Crystal & Symmetry & System & Theory & Ionization energy [eV] \\
\hline
ZrMgO3 & R-3, rhombohedral & (11-20) slab, 8.0 Å thin film & GGA-PBEsol & 6.36 \\
AgCs3F4 & Immm, orthorhombic & (100) slab, 10.1 Å thin film & r²SCAN+rVV10 & 3.11 \\